DFT (r2SCAN) gives Ge7S6Te [R-3m] a formation energy from the elements of -0.1 eV atom⁻¹.

DFT-PBEsol predicts that La2Ru3CoZn4 [P-4m2] has a formation energy from the elements of 0.0 eV atom⁻¹.

DFT (r2SCAN) gives VSn2 [Fddd] a formation energy from the elements of 0.0 eV atom⁻¹.

hybrid DFT (HSE06) predicts that CrPtPd6 [P4/mmm] has a formation energy from the elements of -0.1 eV atom⁻¹.

hybrid DFT (HSE06) gives Pb4SSeTe2 [Fmmm] a formation energy from the elements of -0.5 eV atom⁻¹.

MS2 gives Li2BaSiSTeSe2 [Cm] (remark: doubtful: it includes the strain energy of another functional's geometry) a formation energy from the elements of -1.3 eV atom⁻¹.

DFT-PBEsol predicts that Co5Si [P-3m1] has a formation energy from the elements of -0.2 eV atom⁻¹.

PET-OMat-S (machine-learned potential) predicts that Sr2Ca3Ir2 [C2/m] has a formation energy from the elements of -0.2 eV atom⁻¹.

hybrid DFT (HSE06) gives V5Fe [Cmmm] a formation energy from the elements of 0.1 eV atom⁻¹.

MACE-MPA-0 (machine-learned potential) predicts that Ga2Bi2S5 [P-3m1] (remark: doubtful: it includes the strain energy of another functional's geometry) has a formation energy from the elements of -0.3 eV atom⁻¹.

DFT-PBEsol gives TiSiSe [P4/nmm] a formation energy from the elements of -1.0 eV atom⁻¹.

DFT-PBEsol predicts that Cu2ZnGa2S5 [Cm] has a formation energy from the elements of -0.6 eV atom⁻¹.

DFT (LDA) gives Ta2WO8 [Cm] (remark: doubtful: it includes the strain energy of another functional's geometry) a formation energy from the elements of -2.9 eV atom⁻¹.

SCAN gives InSbS2 [R3m] (remark: doubtful: it includes the strain energy of another functional's geometry) a formation energy from the elements of -0.3 eV atom⁻¹.

rMS-RPBEl gives MoPdNi2Ge2 [P4mm] (remark: doubtful: it includes the strain energy of another functional's geometry) a formation energy from the elements of -0.3 eV atom⁻¹.

hybrid DFT (HSE06) predicts that Rb3Na6SbAs2O12 [I222] has a formation energy from the elements of -1.7 eV atom⁻¹.

DFT (LDA) predicts that MnFe3 [R-3m] (remark: doubtful: it includes the strain energy of another functional's geometry) has a formation energy from the elements of 0.1 eV atom⁻¹.

PET-OMAD-S (machine-learned potential) predicts that Ti2BAs [Cmcm] has a formation energy from the elements of -0.8 eV atom⁻¹.

DFT-PBEsol gives Ag5Ga3 [C2/m] a formation energy from the elements of 0.0 eV atom⁻¹.

MS1 predicts that TaNbPtCo3 [R3m] (remark: doubtful: it includes the strain energy of another functional's geometry) has a formation energy from the elements of -0.3 eV atom⁻¹.

r2SCAN+D4 gives MgLuCu2 [Fm-3m] a formation energy from the elements of -0.2 eV atom⁻¹.

MS2 predicts that ZrSe5 [Cmcm] (remark: doubtful: it includes the strain energy of another functional's geometry) has a formation energy from the elements of -0.8 eV atom⁻¹.

PET-OMat-S (machine-learned potential) gives MgCoCl3I [P1] a formation energy from the elements of -1.2 eV atom⁻¹.

DFT-PBEsol predicts that Ti3PtSi4 [Pm] has a formation energy from the elements of -0.7 eV atom⁻¹.